Simulation summary

Hf at the Σ3 (110) twist grain boundary in bcc Mo, substituting for Mo 1.2 Å from the boundary plane, one solute atom per 0.84 nm² / r²SCAN (remark: this method missed its lab check) / segregation energy from a substitutional site in bulk Mo (negative if bound) 0.14 eV